Relaxed structures from a DFT study of an adlayer of NH2 on Al-terminated D023-ZrAl3(110)

They can include metastable forms and reference structures, such as a clean host or a free molecule. Learned potentials proposed many of the starting structures, and made any amorphous part.

A slab (Al66H18N9Zr18), relaxed in rev-vdW-DF2 with the first 48 atoms held:
111
Lattice="12.1265 0 0 -0.2084 12.1247 0 0 0 25" pbc="T T F"
Al 6.063 0 6
Al 0.993 1.01 6
Al 8.05 2.021 6
Al 2.979 3.031 6
Al 10.036 4.042 6
Al 4.966 5.052 6
Al -0.104 6.062 6
Al 6.952 7.073 6
Al 1.882 8.083 6
Al 8.938 9.094 6
Al 3.869 10.104 6
Al 10.925 11.114 6
Al 3.529 0.505 7.417
Zr 10.662 1.439 7.417
Zr 5.437 2.602 7.417
Al 0.444 3.537 7.417
Al 7.502 4.546 7.417
Zr 2.508 5.481 7.417
Zr 9.41 6.644 7.417
Al 4.416 7.579 7.417
Al 11.474 8.588 7.417
Zr 6.481 9.523 7.417
Zr 1.256 10.685 7.417
Al 8.389 11.62 7.417
Al 6.063 0 8.834
Al 0.993 1.01 8.834
Al 8.05 2.021 8.834
Al 2.979 3.031 8.834
Al 10.036 4.042 8.834
Al 4.966 5.052 8.834
Al -0.104 6.062 8.834
Al 6.952 7.073 8.834
Al 1.882 8.083 8.834
Al 8.938 9.094 8.834
Al 3.869 10.104 8.834
Al 10.925 11.114 8.834
Zr 3.451 0.581 10.25
Al 10.584 1.516 10.25
Al 5.515 2.525 10.25
Zr 0.522 3.46 10.25
Zr 7.423 4.623 10.25
Al 2.43 5.558 10.25
Al 9.488 6.567 10.25
Zr 4.495 7.502 10.25
Zr 11.396 8.665 10.25
Al 6.403 9.599 10.25
Al 1.334 10.608 10.25
Zr 8.467 11.543 10.25
Al 10.006 4.026 11.618
Al -0.089 6.092 11.618
Al 0.998 1.018 11.684
Al 8.035 2.019 11.684
Al 2.972 3.026 11.684
Al 4.968 5.056 11.689
Al 6.946 7.058 11.694
Al 1.884 8.098 11.684
Al 8.953 9.1 11.694
Al 3.871 10.099 11.676
Al 10.921 11.112 11.689
Al 5.86 12.122 11.676
Zr 10.677 1.432 12.993
Zr 5.414 2.625 13.009
Zr 2.516 5.466 12.993
Zr 9.4 6.653 12.991
Zr 6.543 9.462 13.038
Zr 1.233 10.708 13.009
Al 3.45 0.582 13.23
Al 4.466 7.511 13.23
Al 8.457 11.572 13.23
Al 0.494 3.488 13.302
Al 7.444 4.612 13.265
Al 11.408 8.644 13.265
Al 10.099 4.143 14.297
Al 11.922 5.998 14.297
Al 6.112 0.046 14.411
Al 3.825 10.054 14.411
Al 8.207 2.158 14.474
Al 1.748 7.924 14.474
Al 0.959 0.983 14.573
Al 3.006 3.066 14.573
Al 4.846 4.961 14.563
Al 11.014 11.236 14.563
Al 6.969 7.143 14.773
Al 8.869 9.075 14.773
N 7.125 1.11 15.722
N 2.776 9.025 15.722
N 4.856 11.12 15.687
N 9.248 3.248 15.817
N 0.677 6.863 15.817
N 1.975 2.032 15.941
N 5.808 5.985 15.932
N 10.007 10.256 15.932
H 6.474 1.724 16.232
N 8.29 7.744 16.164
H 2.15 9.667 16.229
H 5.481 10.507 16.23
H 9.901 2.64 16.33
H 1.295 6.221 16.329
H 4.293 11.674 16.35
H 7.655 0.565 16.418
H 8.999 7.047 16.43
H 3.329 8.505 16.419
H 1.368 2.628 16.516
H 8.731 3.823 16.496
H 5.186 6.543 16.529
H 0.093 7.37 16.497
H 9.438 10.868 16.529
H 2.55 1.467 16.577
H 6.382 5.405 16.556
H 10.596 9.692 16.555
H 7.89 8.138 17.03

A slab (Al66H18N9Zr18), relaxed in rev-vdW-DF2 with the first 48 atoms held:
111
Lattice="12.1265 0 0 -0.2084 12.1247 0 0 0 25" pbc="T T F"
Al 6.063 0 6
Al 0.993 1.01 6
Al 8.05 2.021 6
Al 2.979 3.031 6
Al 10.036 4.042 6
Al 4.966 5.052 6
Al -0.104 6.062 6
Al 6.952 7.073 6
Al 1.882 8.083 6
Al 8.938 9.094 6
Al 3.869 10.104 6
Al 10.925 11.114 6
Al 3.529 0.505 7.417
Zr 10.662 1.439 7.417
Zr 5.437 2.602 7.417
Al 0.444 3.537 7.417
Al 7.502 4.546 7.417
Zr 2.508 5.481 7.417
Zr 9.41 6.644 7.417
Al 4.416 7.579 7.417
Al 11.474 8.588 7.417
Zr 6.481 9.523 7.417
Zr 1.256 10.685 7.417
Al 8.389 11.62 7.417
Al 6.063 0 8.834
Al 0.993 1.01 8.834
Al 8.05 2.021 8.834
Al 2.979 3.031 8.834
Al 10.036 4.042 8.834
Al 4.966 5.052 8.834
Al -0.104 6.062 8.834
Al 6.952 7.073 8.834
Al 1.882 8.083 8.834
Al 8.938 9.094 8.834
Al 3.869 10.104 8.834
Al 10.925 11.114 8.834
Zr 3.451 0.581 10.25
Al 10.584 1.516 10.25
Al 5.515 2.525 10.25
Zr 0.522 3.46 10.25
Zr 7.423 4.623 10.25
Al 2.43 5.558 10.25
Al 9.488 6.567 10.25
Zr 4.495 7.502 10.25
Zr 11.396 8.665 10.25
Al 6.403 9.599 10.25
Al 1.334 10.608 10.25
Zr 8.467 11.543 10.25
Al 12 6.033 11.614
Al 1.914 8.105 11.612
Al 6.067 0.002 11.676
Al 0.995 1.016 11.681
Al 8.047 2.021 11.671
Al 2.968 3.024 11.683
Al 10.026 4.028 11.687
Al 4.971 5.064 11.691
Al 6.946 7.069 11.688
Al 8.946 9.1 11.688
Al 3.885 10.108 11.689
Al 10.918 11.109 11.69
Zr 10.685 1.425 13.002
Zr 5.405 2.63 13.004
Zr 2.507 5.473 13.022
Zr 9.373 6.679 12.996
Zr 6.523 9.476 13.016
Zr 1.241 10.704 12.998
Al 3.454 0.571 13.219
Al 0.485 3.489 13.216
Al 4.468 7.532 13.244
Al 7.429 4.637 13.262
Al 11.388 8.661 13.35
Al 8.465 11.544 13.251
Al -0.044 6.155 14.29
Al 1.8 8.005 14.289
Al 8.094 2.074 14.405
Al 5.804 12.057 14.411
Al 10.16 4.222 14.479
Al 3.724 9.961 14.481
Al 0.962 0.969 14.558
Al 2.997 3.072 14.556
Al 4.851 4.961 14.559
Al 11.019 11.225 14.575
Al 7 7.129 14.785
Al 8.879 9.072 14.797
N 7.038 1.022 15.678
N 9.137 3.11 15.718
N 4.725 11.075 15.737
N 11.313 5.203 15.819
N 2.683 8.858 15.814
N 1.974 2.029 15.918
N 5.816 5.966 15.927
N 10.035 10.25 15.956
H 6.399 1.641 16.198
H 9.767 2.474 16.226
N 8.012 8.018 16.274
H 2.048 9.465 16.348
H 5.341 10.498 16.325
H 7.587 0.484 16.364
H 8.581 3.629 16.415
H 11.963 4.666 16.409
H 10.745 5.803 16.428
H 4.149 11.658 16.36
H 2.564 1.456 16.533
H 1.375 2.605 16.52
H 5.207 6.539 16.524
H 3.192 8.255 16.473
H 6.382 5.38 16.552
H 10.639 9.67 16.55
H 9.475 10.842 16.581
H 8.636 7.415 16.83
H 7.446 8.567 16.939

A slab (Al66H18N9Zr18), relaxed in rev-vdW-DF2 with the first 48 atoms held:
111
Lattice="12.1265 0 0 -0.2084 12.1247 0 0 0 25" pbc="T T F"
Al 6.063 0 6
Al 0.993 1.01 6
Al 8.05 2.021 6
Al 2.979 3.031 6
Al 10.036 4.042 6
Al 4.966 5.052 6
Al -0.104 6.062 6
Al 6.952 7.073 6
Al 1.882 8.083 6
Al 8.938 9.094 6
Al 3.869 10.104 6
Al 10.925 11.114 6
Al 3.529 0.505 7.417
Zr 10.662 1.439 7.417
Zr 5.437 2.602 7.417
Al 0.444 3.537 7.417
Al 7.502 4.546 7.417
Zr 2.508 5.481 7.417
Zr 9.41 6.644 7.417
Al 4.416 7.579 7.417
Al 11.474 8.588 7.417
Zr 6.481 9.523 7.417
Zr 1.256 10.685 7.417
Al 8.389 11.62 7.417
Al 6.063 0 8.834
Al 0.993 1.01 8.834
Al 8.05 2.021 8.834
Al 2.979 3.031 8.834
Al 10.036 4.042 8.834
Al 4.966 5.052 8.834
Al -0.104 6.062 8.834
Al 6.952 7.073 8.834
Al 1.882 8.083 8.834
Al 8.938 9.094 8.834
Al 3.869 10.104 8.834
Al 10.925 11.114 8.834
Zr 3.451 0.581 10.25
Al 10.584 1.516 10.25
Al 5.515 2.525 10.25
Zr 0.522 3.46 10.25
Zr 7.423 4.623 10.25
Al 2.43 5.558 10.25
Al 9.488 6.567 10.25
Zr 4.495 7.502 10.25
Zr 11.396 8.665 10.25
Al 6.403 9.599 10.25
Al 1.334 10.608 10.25
Zr 8.467 11.543 10.25
Al 8.052 2.041 11.594
Al 5.814 12.112 11.611
Al 1.01 1.024 11.701
Al 3.009 3.034 11.658
Al 10.024 4.061 11.673
Al 12.015 6.062 11.673
Al 6.96 7.072 11.678
Al 1.871 8.08 11.674
Al 8.95 9.101 11.682
Al 3.85 10.098 11.677
Al 10.927 11.106 11.678
Al 5.007 5.059 11.774
Zr 10.666 1.412 12.987
Zr 2.537 5.441 13.047
Zr 9.394 6.675 13.013
Zr 6.501 9.512 12.989
Zr 1.237 10.699 13.011
Zr 5.416 2.625 13.174
Al 0.415 3.492 13.168
Al 7.512 4.592 13.198
Al 4.473 7.571 13.188
Al 11.4 8.661 13.227
Al 3.472 0.549 13.25
Al 8.469 11.536 13.286
Al 6.185 0.034 14.29
Al 8.041 1.897 14.268
Al 2.743 3.083 14.449
Al 11.97 6.04 14.425
Al 1.926 8.12 14.431
Al 9.92 3.853 14.479
Al 7.011 7.155 14.539
Al 4.039 10.247 14.483
Al 0.883 0.929 14.572
Al 8.894 9.047 14.585
Al 10.969 11.142 14.576
Al 4.741 5.109 14.805
N 5.332 3.425 15.53
N 10.938 4.967 15.721
N 0.852 7.11 15.725
N 2.944 9.207 15.727
N 8.848 2.791 15.832
N 5.085 11.341 15.835
N 1.959 1.983 15.908
H 6.286 3.329 15.89
N 5.902 6.298 15.931
N 9.922 10.113 15.938
H 4.732 2.91 16.181
H 10.307 5.595 16.24
H 2.285 9.831 16.216
H 9.475 2.145 16.331
H 1.459 6.502 16.291
H 2.606 1.376 16.425
H 11.502 4.449 16.411
H 5.362 7.012 16.434
H 0.279 7.68 16.364
H 3.457 8.675 16.446
H 5.714 10.726 16.368
H 8.305 3.311 16.536
H 9.315 10.714 16.507
H 4.574 11.939 16.5
H 1.407 2.509 16.595
H 6.413 5.756 16.637
H 10.491 9.55 16.582

A slab (Al66H24N12Zr18), relaxed in rev-vdW-DF2 with the first 48 atoms held:
120
Lattice="12.1265 0 0 -0.2084 12.1247 0 0 0 25" pbc="T T F"
Al 6.063 0 6
Al 0.993 1.01 6
Al 8.05 2.021 6
Al 2.979 3.031 6
Al 10.036 4.042 6
Al 4.966 5.052 6
Al -0.104 6.062 6
Al 6.952 7.073 6
Al 1.882 8.083 6
Al 8.938 9.094 6
Al 3.869 10.104 6
Al 10.925 11.114 6
Al 3.529 0.505 7.417
Zr 10.662 1.439 7.417
Zr 5.437 2.602 7.417
Al 0.444 3.537 7.417
Al 7.502 4.546 7.417
Zr 2.508 5.481 7.417
Zr 9.41 6.644 7.417
Al 4.416 7.579 7.417
Al 11.474 8.588 7.417
Zr 6.481 9.523 7.417
Zr 1.256 10.685 7.417
Al 8.389 11.62 7.417
Al 6.063 0 8.834
Al 0.993 1.01 8.834
Al 8.05 2.021 8.834
Al 2.979 3.031 8.834
Al 10.036 4.042 8.834
Al 4.966 5.052 8.834
Al -0.104 6.062 8.834
Al 6.952 7.073 8.834
Al 1.882 8.083 8.834
Al 8.938 9.094 8.834
Al 3.869 10.104 8.834
Al 10.925 11.114 8.834
Zr 3.451 0.581 10.25
Al 10.584 1.516 10.25
Al 5.515 2.525 10.25
Zr 0.522 3.46 10.25
Zr 7.423 4.623 10.25
Al 2.43 5.558 10.25
Al 9.488 6.567 10.25
Zr 4.495 7.502 10.25
Zr 11.396 8.665 10.25
Al 6.403 9.599 10.25
Al 1.334 10.608 10.25
Zr 8.467 11.543 10.25
Al 3.03 3.084 11.577
Al 10.934 11.123 11.649
Al 6.051 0.002 11.683
Al 1.026 1.044 11.718
Al 8.03 2.014 11.697
Al 10.022 4.042 11.678
Al -0.103 6.05 11.682
Al 6.959 7.08 11.656
Al 1.876 8.063 11.697
Al 8.938 9.095 11.653
Al 3.868 10.089 11.678
Al 4.982 5.068 11.768
Zr 10.693 1.387 13.018
Zr 9.399 6.668 12.999
Zr 6.502 9.514 12.999
Zr 1.209 10.71 13.008
Al 3.463 0.517 13.179
Zr 5.397 2.636 13.168
Al 0.453 3.48 13.174
Al 7.477 4.628 13.161
Zr 2.542 5.443 13.167
Al 4.497 7.556 13.157
Al 11.34 8.724 13.198
Al 8.521 11.49 13.191
Al 2.796 2.849 14.252
Al 8.183 1.975 14.437
Al 11.936 6.126 14.434
Al 1.84 8.222 14.439
Al 5.909 12.035 14.436
Al 10.081 3.987 14.464
Al 7.014 7.14 14.511
Al 3.804 10.154 14.466
Al 8.85 9.008 14.557
Al 0.871 0.9 14.805
Al 10.957 11.152 14.813
Al 4.938 5.021 14.896
N 5.393 3.282 15.58
N 3.192 5.451 15.578
N 7.356 0.737 15.722
N 0.616 7.378 15.724
N 8.784 3.296 15.792
N 11.262 4.857 15.783
N 3.168 8.823 15.791
N 4.642 11.357 15.787
N 2.082 2.143 15.916
H 6.304 3.234 16.047
N 6.109 6.207 15.983
H 3.126 6.363 16.04
N 9.789 9.977 15.972
H 8.025 0.085 16.145
H -0.051 8.034 16.144
H 4.721 2.831 16.21
H 8.185 4.031 16.189
H 2.753 4.773 16.209
H 3.931 8.238 16.155
H 4.013 12.028 16.244
H 11.936 4.241 16.256
N -0.176 12.047 16.336
H 6.854 1.202 16.488
H 2.678 1.58 16.536
H 1.505 2.743 16.519
H 10.713 5.342 16.506
H 1.085 6.883 16.492
H 5.13 10.825 16.521
H 9.267 2.829 16.572
H 6.748 5.679 16.59
H 5.575 6.826 16.605
H 2.711 9.28 16.593
H 10.35 9.384 16.595
H 9.177 10.529 16.585
H 0.442 11.438 16.892
H 11.588 0.476 16.993

A slab (Al66H24N12Zr18), relaxed in rev-vdW-DF2 with the first 48 atoms held:
120
Lattice="12.1265 0 0 -0.2084 12.1247 0 0 0 25" pbc="T T F"
Al 6.063 0 6
Al 0.993 1.01 6
Al 8.05 2.021 6
Al 2.979 3.031 6
Al 10.036 4.042 6
Al 4.966 5.052 6
Al -0.104 6.062 6
Al 6.952 7.073 6
Al 1.882 8.083 6
Al 8.938 9.094 6
Al 3.869 10.104 6
Al 10.925 11.114 6
Al 3.529 0.505 7.417
Zr 10.662 1.439 7.417
Zr 5.437 2.602 7.417
Al 0.444 3.537 7.417
Al 7.502 4.546 7.417
Zr 2.508 5.481 7.417
Zr 9.41 6.644 7.417
Al 4.416 7.579 7.417
Al 11.474 8.588 7.417
Zr 6.481 9.523 7.417
Zr 1.256 10.685 7.417
Al 8.389 11.62 7.417
Al 6.063 0 8.834
Al 0.993 1.01 8.834
Al 8.05 2.021 8.834
Al 2.979 3.031 8.834
Al 10.036 4.042 8.834
Al 4.966 5.052 8.834
Al -0.104 6.062 8.834
Al 6.952 7.073 8.834
Al 1.882 8.083 8.834
Al 8.938 9.094 8.834
Al 3.869 10.104 8.834
Al 10.925 11.114 8.834
Zr 3.451 0.581 10.25
Al 10.584 1.516 10.25
Al 5.515 2.525 10.25
Zr 0.522 3.46 10.25
Zr 7.423 4.623 10.25
Al 2.43 5.558 10.25
Al 9.488 6.567 10.25
Zr 4.495 7.502 10.25
Zr 11.396 8.665 10.25
Al 6.403 9.599 10.25
Al 1.334 10.608 10.25
Zr 8.467 11.543 10.25
Al 10.056 4.021 11.639
Al 5.822 12.109 11.633
Al 1.023 1.021 11.676
Al 2.968 3.036 11.671
Al 4.967 5.069 11.674
Al -0.094 6.05 11.684
Al 6.936 7.075 11.748
Al 1.902 8.081 11.678
Al 8.91 9.108 11.668
Al 3.878 10.105 11.695
Al 10.924 11.102 11.676
Al 8.057 2.001 11.773
Zr 10.754 1.393 13.035
Zr 2.53 5.448 12.988
Zr 9.406 6.65 13.013
Zr 1.243 10.729 12.985
Zr 5.389 2.671 13.051
Al 7.483 4.573 13.143
Zr 6.5 9.515 13.117
Al 3.428 0.611 13.204
Al 4.462 7.487 13.203
Al 11.478 8.667 13.166
Al 8.449 11.59 13.245
Al 0.578 3.432 13.294
Al 6.189 0.212 14.286
Al 9.972 3.95 14.306
Al 12.02 5.98 14.447
Al 1.892 8.144 14.443
Al 9.163 8.953 14.427
Al 3.848 10.286 14.446
Al 0.896 0.881 14.8
Al 3.1 3.118 14.777
Al 4.951 5.031 14.77
Al 7.23 7.069 14.758
Al 10.935 11.169 14.757
H 9.286 1.456 14.947
Al 7.149 2.639 15.213
N 9.142 2.448 15.279
N 6.593 8.784 15.45
N 10.96 4.85 15.73
N 0.702 7.227 15.74
N 4.911 11.451 15.698
N 3.078 9.03 15.774
H 5.667 8.728 15.885
N 9.641 10.094 15.912
N 2.054 1.962 15.962
N 6.24 5.932 15.964
H 7.195 9.282 16.115
H 9.531 2.445 16.233
N 3.679 4.435 16.191
H 0.03 7.85 16.211
H 8.915 10.739 16.249
H 4.576 0 16.253
H 10.355 5.458 16.301
H 3.681 8.37 16.291
N -0.107 11.871 16.281
H 11.526 4.264 16.363
H 6.745 5.16 16.443
H 5.473 10.899 16.356
H 2.642 1.35 16.543
H 2.96 5.117 16.459
H 1.234 6.739 16.473
H 2.52 9.539 16.475
H 1.503 2.531 16.618
H 5.754 6.459 16.698
H 10.093 9.667 16.729
H 0.54 11.211 16.732
H 11.719 0.239 17.031
N 6.964 3.11 17.005
H 4.095 4.064 17.06
H 6.062 3.012 17.473
H 7.691 2.933 17.699

A slab (Al66H24N12Zr18), relaxed in rev-vdW-DF2 with the first 48 atoms held:
120
Lattice="12.1265 0 0 -0.2084 12.1247 0 0 0 25" pbc="T T F"
Al 6.063 0 6
Al 0.993 1.01 6
Al 8.05 2.021 6
Al 2.979 3.031 6
Al 10.036 4.042 6
Al 4.966 5.052 6
Al -0.104 6.062 6
Al 6.952 7.073 6
Al 1.882 8.083 6
Al 8.938 9.094 6
Al 3.869 10.104 6
Al 10.925 11.114 6
Al 3.529 0.505 7.417
Zr 10.662 1.439 7.417
Zr 5.437 2.602 7.417
Al 0.444 3.537 7.417
Al 7.502 4.546 7.417
Zr 2.508 5.481 7.417
Zr 9.41 6.644 7.417
Al 4.416 7.579 7.417
Al 11.474 8.588 7.417
Zr 6.481 9.523 7.417
Zr 1.256 10.685 7.417
Al 8.389 11.62 7.417
Al 6.063 0 8.834
Al 0.993 1.01 8.834
Al 8.05 2.021 8.834
Al 2.979 3.031 8.834
Al 10.036 4.042 8.834
Al 4.966 5.052 8.834
Al -0.104 6.062 8.834
Al 6.952 7.073 8.834
Al 1.882 8.083 8.834
Al 8.938 9.094 8.834
Al 3.869 10.104 8.834
Al 10.925 11.114 8.834
Zr 3.451 0.581 10.25
Al 10.584 1.516 10.25
Al 5.515 2.525 10.25
Zr 0.522 3.46 10.25
Zr 7.423 4.623 10.25
Al 2.43 5.558 10.25
Al 9.488 6.567 10.25
Zr 4.495 7.502 10.25
Zr 11.396 8.665 10.25
Al 6.403 9.599 10.25
Al 1.334 10.608 10.25
Zr 8.467 11.543 10.25
Al 3.022 3.077 11.594
Al 10.932 11.129 11.65
Al 6.047 0.012 11.683
Al 1.027 1.042 11.71
Al 8.019 2.028 11.688
Al 10.022 4.052 11.669
Al 12.018 6.044 11.677
Al 6.966 7.075 11.692
Al 1.867 8.066 11.685
Al 8.95 9.093 11.693
Al 3.865 10.093 11.668
Al 4.98 5.078 11.787
Zr 10.655 1.435 12.996
Zr 9.431 6.646 13.034
Zr 6.514 9.519 13.03
Zr 1.236 10.685 13.004
Al 0.469 3.467 13.139
Al 4.442 7.589 13.146
Al 8.47 11.582 13.132
Al 3.462 0.526 13.173
Zr 5.383 2.648 13.184
Al 7.478 4.622 13.16
Zr 2.528 5.445 13.182
Al 11.355 8.712 13.186
Al 2.771 2.832 14.291
Al 8.183 2.044 14.448
Al 1.823 8.176 14.448
Al 5.902 12.064 14.438
Al 10.121 4.018 14.478
Al 11.962 6.097 14.459
Al 3.826 10.133 14.469
Al 10.979 11.189 14.539
Al 0.885 0.914 14.566
Al 6.974 7.207 14.582
Al 8.748 9.268 14.742
Al 4.83 4.986 14.923
H 9.557 6.897 15.514
N 5.413 3.289 15.612
N 3.111 5.466 15.632
N 8.71 7.51 15.633
N 7.341 0.799 15.715
N 8.83 3.342 15.823
N 11.443 4.721 15.796
N 0.557 7.394 15.759
N 3.084 8.875 15.81
N 4.672 11.337 15.789
N 1.967 1.969 15.91
N 5.996 6.21 15.949
N 9.938 10.305 15.975
H 6.323 3.3 16.085
H 0.034 4.052 16.096
H 3.071 6.368 16.119
H -0.105 8.086 16.122
H 7.99 0.137 16.153
H 4.767 2.785 16.228
H 8.228 4.064 16.24
H 2.616 4.793 16.225
H 3.797 8.298 16.276
H 4.043 11.986 16.281
H 6.825 1.263 16.471
H 2.582 1.373 16.478
H 2.574 9.388 16.543
H 5.183 10.792 16.497
H 1.404 2.526 16.564
H 9.309 2.85 16.591
H 10.997 5.098 16.643
H 6.604 5.669 16.578
H 5.443 6.827 16.558
H 1.016 6.951 16.565
H 8.469 7.447 16.632
H 10.484 9.697 16.597
H 9.455 10.978 16.581

A slab (Al66H24N12Zr18), relaxed in rev-vdW-DF2 with the first 48 atoms held:
120
Lattice="12.1265 0 0 -0.2084 12.1247 0 0 0 25" pbc="T T F"
Al 6.063 0 6
Al 0.993 1.01 6
Al 8.05 2.021 6
Al 2.979 3.031 6
Al 10.036 4.042 6
Al 4.966 5.052 6
Al -0.104 6.062 6
Al 6.952 7.073 6
Al 1.882 8.083 6
Al 8.938 9.094 6
Al 3.869 10.104 6
Al 10.925 11.114 6
Al 3.529 0.505 7.417
Zr 10.662 1.439 7.417
Zr 5.437 2.602 7.417
Al 0.444 3.537 7.417
Al 7.502 4.546 7.417
Zr 2.508 5.481 7.417
Zr 9.41 6.644 7.417
Al 4.416 7.579 7.417
Al 11.474 8.588 7.417
Zr 6.481 9.523 7.417
Zr 1.256 10.685 7.417
Al 8.389 11.62 7.417
Al 6.063 0 8.834
Al 0.993 1.01 8.834
Al 8.05 2.021 8.834
Al 2.979 3.031 8.834
Al 10.036 4.042 8.834
Al 4.966 5.052 8.834
Al -0.104 6.062 8.834
Al 6.952 7.073 8.834
Al 1.882 8.083 8.834
Al 8.938 9.094 8.834
Al 3.869 10.104 8.834
Al 10.925 11.114 8.834
Zr 3.451 0.581 10.25
Al 10.584 1.516 10.25
Al 5.515 2.525 10.25
Zr 0.522 3.46 10.25
Zr 7.423 4.623 10.25
Al 2.43 5.558 10.25
Al 9.488 6.567 10.25
Zr 4.495 7.502 10.25
Zr 11.396 8.665 10.25
Al 6.403 9.599 10.25
Al 1.334 10.608 10.25
Zr 8.467 11.543 10.25
Al 11.994 6.042 11.612
Al 1.888 8.111 11.602
Al 6.083 0.02 11.676
Al 0.993 1.01 11.687
Al 8.022 2.02 11.696
Al 2.985 3.007 11.735
Al 10.005 4.03 11.66
Al 4.982 5.067 11.747
Al 6.962 7.073 11.678
Al 8.951 9.09 11.698
Al 3.876 10.109 11.679
Al 10.916 11.11 11.683
Zr 10.67 1.426 12.987
Zr 2.49 5.467 12.982
Zr 9.425 6.639 12.975
Zr 6.511 9.475 13.028
Zr 1.205 10.705 13.015
Al 0.404 3.48 13.145
Al 3.54 0.464 13.156
Zr 5.388 2.687 13.163
Al 7.494 4.634 13.171
Al 4.391 7.582 13.177
Al 8.48 11.551 13.216
Al 11.378 8.656 13.355
Al -0.068 6.125 14.316
Al 1.791 7.986 14.3
Al 8.218 2.052 14.433
Al 5.808 12.024 14.436
Al 10.154 4.122 14.499
Al 3.703 9.973 14.516
Al 1.065 0.884 14.702
Al 6.888 7.11 14.669
Al 8.785 9.069 14.731
Al 11.029 11.201 14.768
Al 2.268 3.68 15.03
Al 4.404 5.175 15.102
N 5.334 3.485 15.428
N 7.187 0.897 15.667
H 3.26 1.489 15.731
N 2.333 1.925 15.847
N 8.901 3.329 15.816
H 6.285 3.606 15.787
N 2.631 8.869 15.843
N 4.776 11.011 15.797
N 11.339 5.102 15.851
N 5.629 6.369 16.023
N 8.341 7.55 15.971
N 9.906 10.11 15.967
H 4.848 2.887 16.107
H 9.071 6.844 16.135
H 7.793 0.259 16.201
N 11.93 0.375 16.16
H 8.285 4.027 16.261
H 1.964 9.493 16.318
H 5.419 10.386 16.306
H 6.653 1.441 16.358
H 11.983 4.527 16.415
H 5.142 7.187 16.411
H 11.267 1.095 16.477
N 2.963 4.753 16.538
H 10.787 5.661 16.514
H 10.482 9.473 16.533
H 4.234 11.542 16.497
H 9.389 2.829 16.574
H 3.114 8.309 16.562
H 9.378 10.694 16.629
H 2.39 5.598 16.65
H 2.071 1.882 16.84
H 6.11 5.917 16.812
H 8.007 7.871 16.894
H 0.008 12.054 16.995
H 3.203 4.399 17.477

A slab (Al66H30N15Zr18), relaxed in rev-vdW-DF2 with the first 48 atoms held:
129
Lattice="12.1265 0 0 -0.2084 12.1247 0 0 0 25" pbc="T T F"
Al 6.063 0 6
Al 0.993 1.01 6
Al 8.05 2.021 6
Al 2.979 3.031 6
Al 10.036 4.042 6
Al 4.966 5.052 6
Al -0.104 6.062 6
Al 6.952 7.073 6
Al 1.882 8.083 6
Al 8.938 9.094 6
Al 3.869 10.104 6
Al 10.925 11.114 6
Al 3.529 0.505 7.417
Zr 10.662 1.439 7.417
Zr 5.437 2.602 7.417
Al 0.444 3.537 7.417
Al 7.502 4.546 7.417
Zr 2.508 5.481 7.417
Zr 9.41 6.644 7.417
Al 4.416 7.579 7.417
Al 11.474 8.588 7.417
Zr 6.481 9.523 7.417
Zr 1.256 10.685 7.417
Al 8.389 11.62 7.417
Al 6.063 0 8.834
Al 0.993 1.01 8.834
Al 8.05 2.021 8.834
Al 2.979 3.031 8.834
Al 10.036 4.042 8.834
Al 4.966 5.052 8.834
Al -0.104 6.062 8.834
Al 6.952 7.073 8.834
Al 1.882 8.083 8.834
Al 8.938 9.094 8.834
Al 3.869 10.104 8.834
Al 10.925 11.114 8.834
Zr 3.451 0.581 10.25
Al 10.584 1.516 10.25
Al 5.515 2.525 10.25
Zr 0.522 3.46 10.25
Zr 7.423 4.623 10.25
Al 2.43 5.558 10.25
Al 9.488 6.567 10.25
Zr 4.495 7.502 10.25
Zr 11.396 8.665 10.25
Al 6.403 9.599 10.25
Al 1.334 10.608 10.25
Zr 8.467 11.543 10.25
Al 3.045 3.097 11.566
Al 7.017 7.139 11.566
Al 10.99 11.18 11.566
Al 8.033 1.997 11.657
Al 10.012 4.025 11.657
Al 12.006 6.039 11.657
Al 1.859 8.066 11.657
Al 3.852 10.08 11.657
Al 5.831 12.108 11.657
Al 1.049 1.067 11.795
Al 5.021 5.109 11.796
Al 8.994 9.15 11.795
Al 3.551 0.511 13.109
Al 0.449 3.559 13.108
Al 7.523 4.553 13.108
Al 4.423 7.601 13.109
Al 11.497 8.594 13.109
Al 8.395 11.642 13.108
Zr 10.703 1.406 13.165
Zr 5.403 2.643 13.165
Zr 2.55 5.448 13.166
Zr 9.376 6.685 13.165
Zr 6.523 9.489 13.166
Zr 1.222 10.727 13.166
Al 2.775 2.824 14.22
Al 6.749 6.865 14.22
Al 10.721 10.907 14.22
Al 6.139 0.036 14.423
Al 8.084 2.097 14.423
Al 10.11 4.077 14.423
Al -0.069 6.136 14.424
Al 1.956 8.12 14.424
Al 3.904 10.179 14.423
Al 0.864 0.883 14.958
Al 4.839 4.922 14.958
Al 8.812 8.963 14.959
N 11.297 1.418 15.646
N 5.405 3.239 15.645
N 3.147 5.461 15.646
N 9.379 7.28 15.646
N 7.119 9.502 15.646
N 1.224 11.325 15.646
N 7.426 0.779 15.767
N 8.803 3.397 15.768
N 11.397 4.818 15.768
N 0.65 7.436 15.768
N 3.242 8.863 15.768
N 4.625 11.478 15.768
N 2.097 2.139 15.93
N 6.073 6.177 15.93
N 10.045 10.218 15.93
H 4.225 0.106 16.11
H 8.189 0.184 16.108
H 11.264 2.314 16.145
H 6.303 3.221 16.143
H 8.195 4.15 16.109
H 0.033 4.223 16.111
H 3.115 6.357 16.145
H 10.276 7.263 16.145
H 0.041 8.187 16.112
H 4.004 8.267 16.111
H 7.089 10.399 16.143
H 2.121 11.309 16.143
H 10.799 0.742 16.233
H 4.739 2.727 16.232
H 2.648 4.785 16.234
H 8.713 6.769 16.233
H 6.618 8.828 16.232
H 0.558 10.812 16.233
H 2.738 1.62 16.546
H 1.569 2.772 16.545
H 6.714 5.659 16.546
H 5.545 6.81 16.545
H 10.688 9.701 16.545
H 9.516 10.85 16.546
H 6.968 1.184 16.596
H 9.216 2.945 16.596
H 10.938 5.225 16.596
H 1.066 6.985 16.595
H 2.784 9.27 16.595
H 5.039 11.027 16.596
